Calculated properties

Compound; Symmetry; Case; Functional; Remark; Total magnetic moment per atom [μ_B/atom]
Ba2CoAu; R3m; on the lattice of Ba2IrAu; LDA; -; 0.28
NiPbF₆; R3̄; -; optB88-vdW; -; 0.25
Cr₃Au₅; Cmmm; under 2 GPa pressure; HSE06; not the ground state; 1.71
MoFeIrGe; F4̄3m; -; PBEsol; not the ground state; 0.54
Ni₇Ge; P6̄m2; -; PBEsol+SOC; -; 0.29
W₃FeS₄; P1̄; -; r²SCAN+rVV10; -; 0.50
MoPt₂Se₆; C2/m; -; HSE06; -; 0.23
Sc4TiAsTe2; P2/m; -; HSE06; not the ground state; 0.37
LiSmPd₂P₂; P3̄m1; uniaxial [11̄00] strain of +1.2%; BEEF-vdW; -; 0.93
TiCr2S6; C2/m; +1.5% uniaxial strain along [010], other dimensions held; LDA; -; 0.49
CoAu₂NiIn; P3m1; lattice parameters set to CoAu₂AgIn values; PBEsol; -; 0.31
Fe₃Ni; P2/m; uniaxial [100] strain of -1%; LDA (VWN); -; 1.93